Simulation summary

At the HISS level, C on Si's site next to Mg on Si's site in 4H-SiC (P63mc) (on the hexagonal site of Si and the quasi-cubic site of Si, net spin 3 μB at charge +1 and 2 μB at charge 0) (remark: the spin is unsure) shows a mass-weighted displacement ΔQ between charge states +1 and 0 of 0.90 amu^½ Å and a largest atomic displacement between the +1 and 0 charge states of 0.10 Å. At the DD-r2SCAN level, a pair made of La substituting for Al and a missing O atom in alpha-Al2O3 (R-3c) (net spin 1 μB at charge +1 and 0 μB at charge 0) shows a mass-weighted displacement ΔQ between charge states +1 and 0 of 1.98 amu^½ Å and a largest atomic displacement between the +1 and 0 charge states of 0.18 Å. At the DFT (r2SCAN) level, a vacancy of N next to interstitial H in β-Si3N4 (P63/m) (on the N site with 3 Si neighbours at a mean 1.74 Å, net spin 1 μB at charge -1 and 0 μB at charge -2, in a metastable form at charge -2) (remark: one charge is never the lowest (negative U)) shows a mass-weighted displacement ΔQ between charge states -1 and -2 of 1.68 amu^½ Å and a largest atomic displacement between the -1 and -2 charge states of 0.17 Å.